First-principles data

1. melt-quenched amorphous InGaZnO4 (quench rate 270 K/ps), In atom (bonded to 5 O at 2.05 to 2.24 Å), quenched structure 1, no defects: r2SCAN (remark: such values missed their lab check, which had only other elements; a learned potential made the glass) QCC C_Q for In-115 355 MHz, ηQ 0.23